gaseous Mo(MeCp)(CO), name: carbonyl(methylcyclopentadienyl)molybdenum | binary-encounter-Bethe (BEB) theory on Hartree-Fock orbitals with an ωB97M-V threshold (remark: not checked against measurements; Hartree-Fock's electronic state may differ from DFT's; a ground state's spin is unsure) | peak total electron-impact ionization cross section 22.0 Å² | electron energy at the peak of the ionization cross section 74 eV
gaseous TeCl(NH2), name: amidochlorotellurium | binary-encounter-Bethe (BEB) theory on Hartree-Fock orbitals with an ωB97M-V threshold (remark: not checked against measurements) | peak total electron-impact ionization cross section 10.6 Å² | electron energy at the peak of the ionization cross section 64 eV
gaseous Ge(vinyl)4, name: tetravinylgermane | binary-encounter-Bethe (BEB) theory on Hartree-Fock orbitals with an ωB97M-V threshold (remark: not checked against measurements) | peak total electron-impact ionization cross section 22.7 Å² | electron energy at the peak of the ionization cross section 70 eV
gaseous Ni(PF3)3, name: tris(trifluorophosphine)nickel | binary-encounter-Bethe (BEB) theory on Hartree-Fock orbitals with an ωB97M-V threshold (remark: not checked against measurements; its ionization threshold is unsure; Hartree-Fock's electronic state may differ from DFT's) | peak total electron-impact ionization cross section 17.8 Å² | electron energy at the peak of the ionization cross section 122 eV
gaseous Ru(Me-amd)2(CO), name: carbonylbis(N,N'-dimethylacetamidinato)ruthenium | binary-encounter-Bethe (BEB) theory on Hartree-Fock orbitals with an ωB97M-V threshold (remark: not checked against measurements; Hartree-Fock's electronic state may differ from DFT's) | peak total electron-impact ionization cross section 36.3 Å² | electron energy at the peak of the ionization cross section 79 eV
gaseous AlH2(NH2), name: amidodihydridoaluminium | binary-encounter-Bethe (BEB) theory on Hartree-Fock orbitals with an ωB97M-V threshold (remark: not checked against measurements) | peak total electron-impact ionization cross section 6.47 Å² | electron energy at the peak of the ionization cross section 65 eV
gaseous InMe2(OH2), name: aquadimethylindium | binary-encounter-Bethe (BEB) theory on Hartree-Fock orbitals with an ωB97M-V threshold (remark: not checked against measurements) | peak total electron-impact ionization cross section 13.0 Å² | electron energy at the peak of the ionization cross section 74 eV
gaseous Mo(MeCp), name: (methylcyclopentadienyl)molybdenum | binary-encounter-Bethe (BEB) theory on Hartree-Fock orbitals with an ωB97M-V threshold (remark: not checked against measurements; Hartree-Fock's electronic state may differ from DFT's) | peak total electron-impact ionization cross section 19.1 Å² | electron energy at the peak of the ionization cross section 69 eV